DFT results

Ba2SeTe in R-3m, No. 166
functional: SevenNet-l3i5 (machine-learned potential)
mean atomic volume: 40 A^3/atom